Compound	System	Functional	Remark	Ir 4f7/2 core-level binding energy relative to EF (calibrated against one experimental peak) [eV]	Binding energy offset of the iridium 4f7/2 photoemission peak from the substrate's own peak [eV]
Ir(111), with a quarter layer of O in fcc hollows (2×2)	surface Ir atom (bonded to 9 Ir, and to Cl of the adsorbate; 1.2 Å below the adsorbate-free surface's top heavy atom) beside intact adsorbed SiH3Cl, coverage 0.98 per nm²	PBEsol ΔSCF on r²SCAN+rVV10 geometries	its lab check passed, but had no case like this; at best metastable, as a reacted form is lower	60.37	-0.44